First-principles data

AgZn8Ga2 [C2/m] / DFT-r2SCAN / interband contribution to ε_2 at 3 eV 11 / interband contribution to ε_2 at 5 eV 1.9